Calculated properties

Q: What does HSE06 give for neutral Hf on the Ti site (next to 4 C and 2 N) in TiHfCN (space group Pmm2) (periodic cell with 32 atoms)?
A: The electronic density of states near the Fermi level (within about 0.4 eV) is 0.213 states/eV per atom.

Q: What does mBEEF give for a vanadium dopant on a Cr site in Cr₄AgZnS₈ (space group F-43m) (12.5% V doping)?
A: The electronic density of states near the Fermi level (within about 0.4 eV) is 0.255 states/eV per atom, the spin polarization P close to the Fermi level is 71.28 %, the total spin magnetic moment of the cell is 21.04 μ_B and the highest spin moment of any atom is 3.033 μ_B.

Task: estimate the BEEF-vdW result for TaMo₇ (space group P4/mmm).
Answer: electronic density of states near the Fermi level (within about 0.4 eV) 0.551 states/eV per atom

Q: What does SG4 give for a neutral In vacancy (next to 12 Cu and 4 In) in Cu₈In₃Sn (space group Cm) (periodic cell with 36 atoms)?
A: The electronic density of states near the Fermi level (within about 0.4 eV) is 0.301 states/eV per atom.

Task: estimate the r2SCAN-L result for ordered Ag₂Al₀.₅Ga₀.₅ (space group P321).
Answer: electronic density of states near the Fermi level (within about 0.4 eV) 0.295 states/eV per atom

Task: estimate the LAK result for Pd₂Sn₄Sb (space group R-3m).
Answer: electronic density of states near the Fermi level (within about 0.4 eV) 0.418 states/eV per atom

Task: estimate the r2SCAN result for Nb substituting for Ti in TiRh3 (space group Pm-3m) (1 in 8).
Answer: electronic density of states near the Fermi level (within about 0.4 eV) 0.796 states/eV per atom

Q: What does HSE06 give for a Se dopant on a Te site in Sn₄Sb₃Te (space group Cmmm) (1 of 4 replaced)?
A: The electronic density of states near the Fermi level (within about 0.4 eV) is 0.406 states/eV per atom.

Q: What does TM give for neutral As on the N site in ordered In₁.₅Ga₀.₅NAs (space group Cmm2) (periodic cell with 32 atoms)?
A: The electronic density of states near the Fermi level (within about 0.4 eV) is 0.141 states/eV per atom.

Q: What does r2SCAN give for TaPd₅Zn₄ (space group P4/mmm)?
A: The electronic density of states near the Fermi level (within about 0.4 eV) is 0.323 states/eV per atom.

Q: What does BEEF-vdW give for a Cu dopant on a Ru site in B2 RuSi (1 of 16 replaced)?
A: The electronic density of states near the Fermi level (within about 0.4 eV) is 0.227 states/eV per atom.

Q: What does r2SCAN+rVV10 give for a Fe dopant on a Cu site in Ba₂CuZn (space group P6₃/mmc) (1 of 8 replaced)?
A: The electronic density of states near the Fermi level (within about 0.4 eV) is 0.787 states/eV per atom and the highest spin moment of any atom is 2.940 μ_B.

Task: estimate the HSE06 result for CdSn₂S₃ (space group I4/mmm).
Answer: electronic density of states near the Fermi level (within about 0.4 eV) 0.039 states/eV per atom

Task: estimate the HSE06 result for CaAg₂ZnF₈ (space group C2/m).
Answer: electronic density of states near the Fermi level (within about 0.4 eV) 0.378 states/eV per atom

Q: What does HSEsol give for a P dopant on a N site (next to 6 Mo) in Ti₂Mo₆CN₃ (space group C2) (1 of 9 replaced)?
A: The electronic density of states near the Fermi level (within about 0.4 eV) is 0.375 states/eV per atom.

Q: What does HSE06 give for a Br dopant on a Te site in Y₁₀In₃Te₃ (space group P-62m) (1 of 6 replaced)?
A: The electronic density of states near the Fermi level (within about 0.4 eV) is 0.575 states/eV per atom.

Q: What does HSE03 give for a Sc dopant on a Ni site in Ni₂B (space group I4/mcm) (1 of 16 replaced)?
A: The electronic density of states near the Fermi level (within about 0.4 eV) is 0.365 states/eV per atom.

Q: What does OFR2 give for TiNbMo₂Al₁₂ (space group I4/mmm)?
A: The electronic density of states near the Fermi level (within about 0.4 eV) is 0.370 states/eV per atom.

Task: estimate the HSEsol result for a substitutional Re dopant in body-centered cubic Ta (1 of 32 replaced).
Answer: electronic density of states near the Fermi level (within about 0.4 eV) 1.012 states/eV per atom

Task: estimate the PBEsol result for Ag2GaS3 (space group Cc).
Answer: electronic density of states near the Fermi level (within about 0.4 eV) 0.489 states/eV per atom

Task: estimate the r2SCAN-L result for a neutral Cu vacancy (next to 8 Au and 6 Cu) in MgAu₅Cu₄ (space group P4/mmm) (periodic cell with 40 atoms).
Answer: electronic density of states near the Fermi level (within about 0.4 eV) 0.289 states/eV per atom

Q: What does SOGGA give for Sc₆GeAs₂Te₃ (space group P-1)?
A: The electronic density of states near the Fermi level (within about 0.4 eV) is 0.387 states/eV per atom.

Q: What does OFR2 give for Hf₂TiNi (space group P4/mmm)?
A: The electronic density of states near the Fermi level (within about 0.4 eV) is 1.109 states/eV per atom.

Task: estimate the r2SCAN result for neutral Ge on the In site in InNiGe (space group F-43m) (periodic cell with 24 atoms).
Answer: electronic density of states near the Fermi level (within about 0.4 eV) 0.365 states/eV per atom

Q: What does HSE06 give for HfMoCr₄ (space group F-43m)?
A: The electronic density of states near the Fermi level (within about 0.4 eV) is 0.618 states/eV per atom.

Q: What does rev-vdW-DF2 give for an Au dopant on an Ag site in Ba₃MgAg₂ (space group P4/mmm) (1 of 8 replaced)?
A: The electronic density of states near the Fermi level (within about 0.4 eV) is 0.905 states/eV per atom.

Task: estimate the HSE06 result for a Zr dopant on an Yb site in YbPdTl (space group P31m) (1 of 9 replaced) (remark: doubtful).
Answer: electronic density of states near the Fermi level (within about 0.4 eV) 0.452 states/eV per atom

Task: estimate the r2SCAN result for a Pt dopant on an Au site in NbAu₂ (space group Cmcm) (1 of 24 replaced).
Answer: electronic density of states near the Fermi level (within about 0.4 eV) 0.534 states/eV per atom

Task: estimate the SOGGA result for an Au dopant on a Zn site in MgAgZn₂ (space group I4/mmm) (1 of 16 replaced).
Answer: electronic density of states near the Fermi level (within about 0.4 eV) 0.276 states/eV per atom

Q: What does HSE06 give for a Cl dopant on a S site (4-fold site) in BaCo₂S₃ (space group Cmcm) (1 of 12 replaced) (remark: doubtful: the cells may be in different spin or electronic states, so their differences needn't come from the stated change)?
A: The electronic density of states near the Fermi level (within about 0.4 eV) is 0.027 states/eV per atom, the spin polarization P close to the Fermi level is 22.07 %, the total spin magnetic moment of the cell is 17 μ_B and the highest spin moment of any atom is 2.363 μ_B.

Task: estimate the HSE06 result for neutral Pd on the Zn site in VPd₂Zn (space group P4/mmm) (periodic cell with 32 atoms).
Answer: electronic density of states near the Fermi level (within about 0.4 eV) 0.454 states/eV per atom

Q: What does r2SCAN give for neutral Zr on the Zn site in ZrAgZnSn (space group Pmmm) (periodic cell with 32 atoms)?
A: The electronic density of states near the Fermi level (within about 0.4 eV) is 0.374 states/eV per atom.